DFT-PBE predicts that a 2D form of Hf₃ZrSe₈ (+1.5% in-plane biaxial strain) has a strain energy per atom of 4.432 meV per atom and a mean in-plane stress (σxx + σyy)/2 (negative in compression) of 1.149 N/m.
Stillinger-Weber (force field) predicts that Hg₂SeTe (space group R3m) (biaxial ε∥ = +3%, (101̄0) plane) has a strain energy per atom of 11.39 meV per atom and a ⟨σ∥⟩ (tension positive) of 1.940 GPa.
rigid-ion Morse (force field) predicts that Si2GeO6 (space group C222) (-1% uniaxial strain along [100]) has a strain energy per atom of 0.557 meV per atom and a uniaxial stress (tension positive) of -1.194 GPa.
MACE-MPA-0 (machine-learned potential) predicts that Ti₃W₃Ir₂ (space group Pmm2) (+2.4% (001) biaxial strain, out-of-plane dimension fixed) has a strain energy per atom of 30.23 meV per atom and a ⟨σ∥⟩ (tension positive) of 11.85 GPa.
SevenNet-0 (machine-learned potential) gives MnFeCo₃Ni₃ (space group R3̄m) (biaxial ε∥ = -0.8%, (0001) plane) a strain energy per atom of 1.044 meV per atom and a ⟨σ∥⟩ (tension positive) of -1.899 GPa.
r2SCAN+D4 predicts that magnesium orthosilicate (space group Fd3̄m) ([001], [110] shear strain component = +3.6%) has a strain energy per atom of 5.291 meV per atom and a shear stress component of 5.074 GPa.
MEAM (force field) predicts that NiPt (space group R3̄m) ([0001], [112̄0] shear strain component = +1.5%) has a strain energy per atom of 0.675 meV per atom and a shear stress component of 1.092 GPa.
PET-OMAD-S (machine-learned potential) gives SnGe4Si (space group C2) (+3.6% shear strain between [100] and [010]) a strain energy per atom of 4.072 meV per atom and a shear stress component of 1.684 GPa.
MACE-MPA-0 (machine-learned potential) predicts that HfGeSi₄N₈ (space group Pm) (+1.5% [010] uniaxial strain) has a strain energy per atom of 2.725 meV per atom and a uniaxial stress (tension positive) of 4.838 GPa.
PET-OMAD-S (machine-learned potential) predicts that ZnIn2Te4 (space group I-4) (-0.5% biaxial strain in the (001) plane) has a strain energy per atom of 0.198 meV per atom and a ⟨σ∥⟩ (tension positive) of -0.210 GPa.
DFT (LDA) gives zinc telluride (space group P6₃mc) (-0.5% [0001] uniaxial strain) a strain energy per atom of 0.166 meV per atom and a uniaxial stress (tension positive) of -0.381 GPa.
DFT (LDA) predicts that zinc-blende cadmium sulfide (biaxial ε∥ = -1.5%, (001) plane) has a strain energy per atom of 2.216 meV per atom and a ⟨σ∥⟩ (tension positive) of -0.768 GPa.
PET-OMat-S (machine-learned potential) gives PdIr (space group R3̄m) (biaxial ε∥ = -2.4%, (0001) plane) a strain energy per atom of 27.70 meV per atom and a ⟨σ∥⟩ (tension positive) of -13.37 GPa.
PET-MAD-S 1.6 (machine-learned potential) gives MgZnSi2N4 (space group Pc) (+3.6% shear strain between [010] and [001]) a strain energy per atom of 4.899 meV per atom and a shear stress component of 4.184 GPa.
PET-OMat-S (machine-learned potential) predicts that orthorhombic perovskite scandium aluminate (biaxial ε∥ = +0.75%, (010) plane) has a strain energy per atom of 1.305 meV per atom and a ⟨σ∥⟩ (tension positive) of 2.870 GPa.
CHGNet 0.3.0 (machine-learned potential) predicts that InGaO₃ (space group Cm) (+1.6% strain along [001], no Poisson relaxation) has a strain energy per atom of 2.348 meV per atom and a uniaxial stress (tension positive) of 3.540 GPa.
PET-MAD-S 1.6+D3(BJ) (machine-learned potential) gives Ga₂AlN₃ (space group P3m1) (+2.4% strain along [112̄0], no Poisson relaxation) a strain energy per atom of 6.968 meV per atom and a uniaxial stress (tension positive) of 8.339 GPa.
PET-OMAD-S (machine-learned potential) gives WTiO₄ (space group Cmmm) (biaxial ε∥ = +1.5%, (001) plane) a strain energy per atom of 5.917 meV per atom and a ⟨σ∥⟩ (tension positive) of 5.942 GPa.
CHGNet 0.3.0 (machine-learned potential) gives Ba4Bi3 (space group I-43d) (+1.5% biaxial strain in the (111) plane) a strain energy per atom of 1.223 meV per atom and a ⟨σ∥⟩ (tension positive) of 0.265 GPa.
GFN1-xTB (tight binding) gives Pb₆SSe₂Te₃ (space group C2) (+2.4% (100) biaxial strain, out-of-plane dimension fixed) a strain energy per atom of 14.53 meV per atom and a ⟨σ∥⟩ (tension positive) of 2.989 GPa.
PET-MAD-S 1.6+D3(BJ) (machine-learned potential) gives YSc₂InN₄ (space group R3̄m) (-3.6% [0001] uniaxial strain) a strain energy per atom of 16.88 meV per atom and a uniaxial stress (tension positive) of -12.09 GPa.
rev-vdW-DF2 gives InPO3 (space group R3m) (+1.5% uniaxial strain along [11-20]) a strain energy per atom of 0.783 meV per atom and a uniaxial stress (tension positive) of 1.710 GPa.
hybrid DFT (HSE06) predicts that Tl2TaNbO6 (space group P4/mmm) (+3% uniaxial strain along [110]) (remark: doubtful: it includes the strain energy of another functional's geometry) has a strain energy per atom of 6.732 meV per atom.
DFT-PBEsol predicts that CdTiPAs (space group R3m) (+1% biaxial strain in the (0001) plane) has a strain energy per atom of 1.189 meV per atom and a ⟨σ∥⟩ (tension positive) of 0.872 GPa.